Simulation summary

- MgPd₂Ga (P4/mmm, No. 123): TM (remark: doubtful: it relaxed to a cell whose proportions differ from the given one's by over 8%) ΔEf -0.69 eV per atom
- ScZrNi₄Al₂ (P6̄m2, No. 187): BLYP ΔEf -0.68 eV per atom
- Sr₂Pd₃ (Immm, No. 71): r²SCAN ΔEf -0.63 eV per atom
- NaBVO4 (I-4): TPSS (remark: doubtful: it includes the strain energy of another functional's geometry) ΔEf -2.24 eV per atom
- ScAl4Sb5 (I-4): r²SCAN ΔEf -0.31 eV per atom
- Cs₂ZnH₄ (I4/mmm, No. 139): OFR2 ΔEf -0.17 eV per atom
- PbCl₃ (Fm3̄m, No. 225): PBEsol ΔEf -0.78 eV per atom
- Ba₂BiI (R3̄m, No. 166): HSE06 (remark: doubtful: it includes the strain energy of another functional's geometry) ΔEf -1.56 eV per atom
- BaMgAg₂Al₂ (P3̄m1, No. 164): PET-MAD-S 1.6 (machine-learned potential) ΔEf -0.25 eV per atom
- Zn₂Sn (Fm3̄m, No. 225): PET-MAD-S 1.6 (machine-learned potential) ΔEf 0.15 eV per atom
- GaAl₆P₇ (I4̄m2, No. 119): PET-OMat-S (machine-learned potential) ΔEf -0.60 eV per atom
- K₂PdClBr₃ (Amm2, No. 38): vdW-DF3-opt1 ΔEf -1.45 eV per atom
- Ba2LuFeO6 (Fm-3m): HSE06 (remark: not the ground state) ΔEf -2.47 eV per atom
- LaCu₂BiO₂Te₂ (P4mm, No. 99): HSE06 ΔEf -1.32 eV per atom
- Ti2AuC (R-3m): PBEsol ΔEf -0.72 eV per atom
- AgCuF6 (R-3): HSE06 ΔEf -1.19 eV per atom
- HfSnPtSe6 (P312): BEEF-vdW ΔEf -0.61 eV per atom
- Ga₂AlPN₂ (P3m1, No. 156): r²SCAN ΔEf -0.51 eV per atom
- BaSr2Cd (I4/mmm): PBEsol ΔEf -0.16 eV per atom
- Cu₂TlAlS₃Se (P1, No. 1): PBEsol ΔEf -0.50 eV per atom
- SrHfNiAs2 (I-4m2): r2SCAN+rVV10 ΔEf -0.99 eV per atom
- Au2InSn (R3m): HSE06 ΔEf -0.05 eV per atom
- Ba₂SrCa₇Cd₂ (I4mm, No. 107): r²SCAN ΔEf -0.10 eV per atom
- BiGeTe2 (R-3m): optB86b-vdW ΔEf -0.08 eV per atom
- Zr2SSe2Te (Pm): LDA ΔEf -1.32 eV per atom
- Ag₂ZnHfTe₄ (I4̄, No. 82): N12 ΔEf -0.26 eV per atom
- Ti₂FeIr₂PdAl₂ (P4̄m2, No. 115): r²SCAN ΔEf -0.86 eV per atom
- BeCd2Zn2Te5 (Imm2): PBEsol ΔEf -0.35 eV per atom
- HfZr₂C₂ (R3̄m, No. 166): r2SCAN-L (remark: doubtful: it includes the strain energy of another functional's geometry) ΔEf -0.88 eV per atom
- Rh5Ge3 (Cmmm): HSE06 ΔEf -0.63 eV per atom
- GdVO₄ (P4/nbm, No. 125): PBEsol ΔEf -2.99 eV per atom
- CaAu₂Si (R3̄m, No. 166): PET-MAD-S 1.6 (machine-learned potential) ΔEf -0.48 eV per atom